Calculated properties

Q: What does HSE06 give for Te_O in monoclinic HfO2 (most stable geometry for each charge state) (remark: not checked against measurements)?
A: The transition level above the valence band top at a hydrostatic volume change of -1.5% (+2/0) is 2.890 eV, the transition level above the valence band top at a hydrostatic volume change of +1.5% (+2/0) is 2.918 eV, the transition level above the valence band top at -2% biaxial strain in the (001) plane (+2/0) is 3.047 eV, the transition level above the valence band top at +2% biaxial strain in the (001) plane (+2/0) is 2.822 eV, the transition level above the valence band top at -1% strain under uniaxial stress along [100] (+2/0) is 2.903 eV and the transition level above the valence band top at +1% strain under uniaxial stress along [100] (+2/0) is 2.895 eV.

Q: What does HSE06 give for Ir_Ga in InGaZnO4 (P2/m, no. 10) (ordered cation arrangement, most stable geometry at each charge q) (remark: the supercell may bias an open shell's anisotropy; not checked against measurements)?
A: The transition level above the valence band top at a hydrostatic volume change of -1.5% (+2/+1) is 1.291 eV, the transition level above the valence band top at a hydrostatic volume change of +1.5% (+2/+1) is 1.393 eV, the transition level above the valence band top at -2% biaxial strain in the (001) plane (+2/+1) is 1.407 eV, the transition level above the valence band top at +2% biaxial strain in the (001) plane (+2/+1) is 1.324 eV, the transition level above the valence band top at -1% strain under uniaxial stress along [100] (+2/+1) is 1.300 eV and the transition level above the valence band top at +1% strain under uniaxial stress along [100] (+2/+1) is 1.386 eV.